First-principles data

## gas-phase reaction ZnCl(Me-amd) → Zn(Me-amd) + Cl, Me-amd: N,N'-dimethylacetamidinato
CCSD(T)//PBE0-D3(BJ) results
bond strength as the dissociation enthalpy at T = 298 K: 458.1 kJ mol⁻¹

## gas-phase reaction Fe(CO)4(PH3) → Fe(CO)4 + PH3
r²SCAN-D4//PBE0-D3(BJ) results
remark: this method missed its lab check; a ground state's spin is unsure
bond strength as the dissociation enthalpy at T = 298 K: 149.2 kJ mol⁻¹

## gas-phase reaction CHCl3 → CCl3 + H
r²SCAN-D4//PBE0-D3(BJ) results
bond strength as the dissociation enthalpy at T = 298 K: 364.1 kJ mol⁻¹

## gas-phase reaction PCl2(NH2) → PCl2 + NH2
ωB97M-V//PBE0-D3(BJ) results
remark: not checked against measurements
bond strength as the dissociation enthalpy at T = 298 K: 345.0 kJ mol⁻¹
ΔG_rxn at 298 K and 1 bar: 299 kJ mol⁻¹
ΔG_rxn at 500 K and 1 bar: 267 kJ mol⁻¹
ΔG_rxn at 700 K and 1 bar: 236 kJ mol⁻¹

## the gas-phase reaction SbMeCl2 → SbCl2 + Me
ωB97M(2)//PBE0-D3(BJ) results
bond strength as the dissociation enthalpy at T = 298 K: 254.2 kJ mol⁻¹

## gas-phase reaction IrCp(C2Me2)(CO) → IrCp(C2Me2) + CO, C2Me2: 2-butyne
ωB97M(2)//PBE0-D3(BJ) results
remark: not checked against measurements
bond strength as the dissociation enthalpy at T = 298 K: 107.0 kJ mol⁻¹

## gas-phase reaction PtI2 → PtI + I
ωB97M-V//PBE0-D3(BJ) results
remark: not checked against measurements; spin-orbit coupling is treated only roughly; the program warned about an electronic state
bond strength as the dissociation enthalpy at T = 298 K: 206.2 kJ mol⁻¹
ΔG_rxn at 298 K and 1 bar: 166 kJ mol⁻¹
ΔG_rxn at 500 K and 1 bar: 136 kJ mol⁻¹
ΔG_rxn at 700 K and 1 bar: 106 kJ mol⁻¹

## gas-phase reaction CuCl(OH2) → CuCl + H2O
ωB97M(2)//PBE0-D3(BJ) results
remark: this method missed its lab check
bond strength as the dissociation enthalpy at T = 298 K: 129.3 kJ mol⁻¹

## gas-phase reaction ZrCl3(NMe2) → ZrCl2(NMe2) + Cl
r²SCAN-D4//PBE0-D3(BJ) results
remark: not checked against measurements
bond strength as the dissociation enthalpy at T = 298 K: 488.8 kJ mol⁻¹

## gas-phase reaction Ir(thd)(CO)2 → Ir(thd)(CO) + CO, thd: 2,2,6,6-tetramethyl-3,5-heptanedionato
ωB97M-V//PBE0-D3(BJ) results
remark: not checked against measurements
bond strength as the dissociation enthalpy at T = 298 K: 274.4 kJ mol⁻¹
ΔG_rxn at 298 K and 1 bar: 225 kJ mol⁻¹
ΔG_rxn at 500 K and 1 bar: 191 kJ mol⁻¹
ΔG_rxn at 700 K and 1 bar: 157 kJ mol⁻¹

## the gas-phase reaction BBr3(OMe2) → BBr3 + Me2O
PBE0-D3(BJ) results
remark: this method missed its lab check
bond strength as the dissociation enthalpy at T = 298 K: 52.5 kJ mol⁻¹
ΔS of reaction at T = 298 K and p = 1 bar: 163 J/(mol K)

## the gas-phase reaction GaBr3(OMe2) → GaBr3 + Me2O
CCSD(T)//PBE0-D3(BJ) results
bond strength as the dissociation enthalpy at T = 298 K: 99.2 kJ mol⁻¹

## gas-phase reaction ZrMe2 → ZrMe + Me
ωB97M-V//PBE0-D3(BJ) results
remark: not checked against measurements; spin-contaminated; a ground state's spin is unsure
bond strength as the dissociation enthalpy at T = 298 K: 291.4 kJ mol⁻¹
ΔG_rxn at 298 K and 1 bar: 251 kJ mol⁻¹
ΔG_rxn at 500 K and 1 bar: 223 kJ mol⁻¹
ΔG_rxn at 700 K and 1 bar: 195 kJ mol⁻¹

## gas-phase reaction PCl2(NEtMe) → PCl2 + NEtMe
PBE0-D3(BJ) results
remark: not checked against measurements
bond strength as the dissociation enthalpy at T = 298 K: 288.3 kJ mol⁻¹
ΔS of reaction at T = 298 K and p = 1 bar: 191 J/(mol K)

## gas-phase reaction BMe2(OH) → BMe(OH) + Me
r²SCAN-D4//PBE0-D3(BJ) results
remark: not checked against measurements
bond strength as the dissociation enthalpy at T = 298 K: 399.9 kJ mol⁻¹

## gas-phase reaction InI3 → InI2 + I
CCSD(T)//PBE0-D3(BJ) results
remark: not checked against measurements
bond strength as the dissociation enthalpy at T = 298 K: 247.1 kJ mol⁻¹